| crystal | space group | method | atomic volume [Å³/atom] |
|---|---|---|---|
| Al1 Cu1 Nb1 Ni1 | P-6m2 | SevenNet-l3i5 (machine-learned potential) | 14.2 |